DFT results

According to DFT (r2SCAN), SrCuIn<sub>6</sub> (P4/mmm, tetragonal) has a shortest In–In bond length of 2.75 Å, a nearest-neighbour bond length d(Cu–In) of 2.81 Å and a nearest-neighbour bond length d(Sr–In) of 3.65 Å.